First-principles data

Task: estimate the HSE06 on r²SCAN geometries result for an O atom (neighbours Ga at 1.83 Å (which has 3 O), In at 2.13 Å (5 O), In at 2.15 Å (6 O); 2.91 Å from the defect) at an O vacancy (charge +1; the missing O was bonded to 2 Ga and 1 Zn; nearest metals Ga at 1.7 Å, Ga at 1.9 Å, Zn at 2.3 Å, Ga at 3.6 Å and In at 3.8 Å) in low-density amorphous InGaZnO4 (4.75 g/cm³) (remark: not checked against measurements; a learned potential made the glass; this form is never the stable one in HSE06).
Answer: isotropic component of the ¹⁷O hyperfine tensor -36.1 MHz, principal value of A(¹⁷O) with the smallest magnitude -23.3 MHz, intermediate-magnitude ¹⁷O A-tensor principal component -23.4 MHz and principal ¹⁷O HFCC (largest in magnitude) -61.5 MHz